Simulation summary

Hf₃SiN (Cmcm, No. 63) was studied in DFT-r2SCAN, where its ħω_p (intraband, unscreened) equals 3.57 eV, its minimum unscreened plasma energy over polarizations equals 2.58 eV, its energy of the lowest plasmon mode equals 19.24 eV, its solar absorptance of an opaque sample equals 46 %, its daylight transmission at 10 nm thickness equals 29 % and its hyperbolic spectral bandwidth Δ(ħω) equals 0.00 eV.

Within GW (G0W0 from r²SCAN), tetragonal strontium nickel molybdate is found to have a calculated lowest direct bandgap of 2.75 eV, a Z factor at the valence band edge of 0.64 and a quasiparticle weight at the conduction band minimum of 0.74.

Ag3OsBr2Cl6 (C2/m) was studied in r²SCAN+rVV10, where its net magnetic moment μ equals 0.00 μB/atom.

Within DFT-r2SCAN, In₈CuCa₂ (P4/mmm, No. 123) is found to have an electric field gradient V_zz at Ca of 0.26 ×10²¹ V/m², an asymmetry parameter of the electric field gradient at Ca of 0.00, a magnitude of C_Q(Ca) of 0.253 MHz, a highest ν_NQR(Ca) of 0.054 MHz, an electric field gradient V_zz at Cu of -0.28 ×10²¹ V/m² and an asymmetry parameter of the electric field gradient at Cu of 0.00.